Calculated properties

| Crystal | Space group | Case | Method | Remark | Result |
|---|---|---|---|---|---|
| magnesium mercury telluride (MgHg₂Te₃) | Cc | silver interstitial (Agᵢ) | r²SCAN+rVV10 | in a cell of 12 atoms | ΔV_rel(Ag_i) 18.1 Å^3 |
| Zn4GaSbSe8 | P-4 | interstitial Ag | r²SCAN+rVV10 | - | ΔV_rel(Ag_i) 32.5 Å^3; ΔM_tot of the cell on adding one Ag atom 0.00 μB |